Task: estimate the r²SCAN+U result for O5PW (space group Pna2_1).
Answer: Curie temperature 33 K, magnetic ordering temperature in the mean-field approximation 156 K, asymptotic Curie temperature 156 K and energy width of the spin-wave spectrum 161 meV

Task: estimate the r²SCAN+rVV10 result for Br2Cl3NSm4 (space group C2/m) (remark: 4f levels left out).
Answer: calculated VBM–CBM gap 0.0 eV

Task: estimate the r2SCAN meta-GGA result for CaGa2IrRh (space group I-4m2).
Answer: Ga-site V_zz -2.90 ×10²¹ V/m², η of the EFG at Ga 0.52, size of the Ga NMR quadrupolar coupling C_Q 12.0 MHz and maximum gallium nuclear quadrupole resonance (NQR) frequency 6.25 MHz

Q: What does r²SCAN+U+rVV10 give for NiO4Te (space group P2/m)?
A: The Néel temperature T_N is 19 K, the magnetic ordering temperature in the mean-field approximation is 32 K, the asymptotic Curie temperature is -10 K, the energy width of the spin-wave spectrum is 13 meV, the spin-wave velocity along the fastest direction is 4.3 km s⁻¹ and the slowest spin-wave velocity v_sw is 0.35 km s⁻¹.